Computed values

Crystal & Space group & Method & N(E$_{F}$) [per eV per atom] \\
\hline
La$_{2}$AuIn$_{2}$ intermetallic & #12 & r2SCAN & 0.73 \\
ScTi$_{3}$Sn$_{2}$C$_{2}$ (scandium titanium tin carbide) & #156 & r2SCAN & 0.38 \\
SrPd2Sn & Pnma & r2SCAN & 0.44 \\
GeSb$_{3}$Te$_{6}$ & #11 & r2SCAN+rVV10 & 0.34 \\
ZnZr$_{2}$Se$_{4}$ (zinc zirconium selenide) & #227 & r2SCAN & 0.61 \\
LaCu$_{2}$Al intermetallic & #166 & r2SCAN & 0.67 \\
Zr$_{2}$NiCu$_{3}$Si$_{4}$ (zirconium nickel copper silicide) & #115 & r2SCAN & 0.24 \\
La$_{2}$Mg$_{4}$CoIr intermetallic & #38 & r2SCAN & 0.53 \\
ThNiCd & Cmcm & r2SCAN & 0.50 \\
VCrB (vanadium chromium boride) & #63 & r2SCAN & 0.16 \\
Ca$_{2}$YGa$_{6}$ intermetallic & #191 & r2SCAN & 0.32 \\
Ag2Au3Sn & Cmmm & r2SCAN & 0.28 \\
Y$_{4}$P$_{2}$Te & #166 & r2SCAN+rVV10 & 0.41 \\
As$_{3}$Se$_{2}$ & #166 & r2SCAN+rVV10 & 0.41 \\
LaCo$_{6}$As$_{4}$ (lanthanum cobalt arsenide) & #187 & r2SCAN & 0.54 \\
Al & Pm-3n & r2SCAN & 0.41 \\